## C at the Ir(111)/TaN(0001) coincidence interface with N-terminated WC-type TaN, solute coverage 1 atom per 1.02 nm², 16:13 coincidence cell, 13.9° rotation, TaN strained 2.7% and 2.7%
DFT-r2SCAN results
remark: not checked against measurements; an idealized interface, with no sites tried inside the TaN
segregation energy from interstitial solution in bulk iridium to the energetically most favourable site (negative if bound): -2.02 eV